Calculated properties

* free-standing (001) slab of polar orthorhombic (Pca21) ZrO2 with 6 cation layers, polar axis c, with 4 H2O taken up on each face and 1 × (H⁺ taken off on the positive face and H⁺ added on the negative face) per 27 Å² cell: r2SCAN+rVV10 (remark: not checked against measurements) in-plane surface stress τ in the direction of the 5.06 Å cell vector (positive in tension) 0.32 N/m, surface stress f⊥ (perpendicular to the 5.06 Å cell edge, positive for tension) -0.84 N/m, surface shear stress magnitude along the 5.06 Å cell vector 0.44 N/m